{"compound": "orthorhombic BaYNiO4", "space_group": "Pnma", "method": "r2SCAN+U", "remark": "the magnetic order is undecided", "net magnetic moment [μB per atom]": 0.1}
{"compound": "monoclinic Cu3O4", "space_group": "P21/c", "method": "r2SCAN+U+rVV10", "net magnetic moment [μB per atom]": 0.0}
{"compound": "orthorhombic Mg5CrAs4", "space_group": "Pmmn", "method": "r2SCAN+rVV10", "formation energy [eV per atom]": -0.6}
{"compound": "tetragonal TiPtCu2", "space_group": "I-4m2", "method": "r2SCAN", "net magnetic moment [μB per atom]": 0.0}